DFT results

ωB97M-V/SMD//B3LYP-D4 with 12 explicit outer waters gives the solution-phase equilibrium C2H4NO2⁻ + [Ca(H2O)8]²⁺ ⇌ [Ca(C2H4NO2)(H2O)5]⁺ + 3 H2O (solvent: water) (ligand, in any protonation state: glycinate) (remark: this method missed its lab check; the method's mean absolute error on like measurements is 1.8 log units) a log₁₀ K_bind (25 °C) of 1.3 and a ΔG°_rxn(25 °C) of -7.5 kJ/mol.

r2SCAN gives interstitial O in amorphous InGaZnO4 (cooled at 270 K/ps) (at a site where it rests at charge 0 as a peroxide ion, with O bonded to In at 2.18 Å, In at 2.21 Å, and O bonded to In at 2.11 Å, Fermi level at the conduction band minimum, against ½O2) (remark: a learned potential made the glass; not checked against measurements, and a related check on crystals missed; one site in one model) an E_f (q = 0) of 0.78 eV and an E_f (q = -2) of -0.75 eV.